a-In₂O₃, In atom (neighbours O at 2.04, 2.04, 2.05 and 2.12 Å; nearest metal In at 3.21 Å), no defects, quench #7
functional: HSE06 ΔSCF on r2SCAN geometries
remark: not checked against measurements; a learned potential made the glass
In 3d binding energy relative to the average for indium in the defect-free film: 0.37 eV

zinc-blende indium(III) phosphide in F4̄3m, interstitial hydrogen atom adjacent to sulfur incorporated on the phosphorus sublattice, charge 0, atom: In with 3 P at 2.55 Å and 1 S at 2.58 Å, 2.6 Å from the defect
functional: PBEsol ΔSCF on r2SCAN geometries
remark: such values missed their lab check, which had only other elements; one k-point can split like atoms by about 0.3 eV
E_B(In 3d) − E_B(In 3d, perfect crystal): 0.26 eV

amorphous mixed oxide of indium, gallium and zinc in the atomic proportions 10:1:1, metal with a share of the trapped electrons at an O vacancy (charge 0)
functional: HSE06 ΔSCF on r2SCAN geometries
remark: not checked against measurements; a learned potential made the glass; some sites may ionize in a larger cell; some sites include a lasting rearrangement of the glass
In 3d core-level shift (CLS) averaged over the 11 sites with 5 O as bonded neighbours and referenced to the mean In binding energy in the defect-free film: -0.32 eV

In-Ga-O in the amorphous phase (In:Ga at. ratio 2:1), In atom (with a share of the trapped electrons; neighbours O at 2.17, 2.21, 2.26, 2.32 and 2.36 Å; nearest metal In at 2.87 Å; 2.81 Å from the defect) at interstitial H (charge -1; as a hydroxyl; nearest metals Ga at 2.4 Å, In at 2.5 Å, In at 2.7 Å, In at 2.7 Å and In at 2.8 Å)
functional: r2SCAN ΔSCF
remark: not checked against measurements; a learned potential made the glass; metals trap two of the electrons, and in HSE06 such forms are almost never as stable as charge +1; without the cell's charged background, about 0.2 eV higher per unit of positive charge
In 3d binding energy relative to the average for indium in the defect-free film: -0.32 eV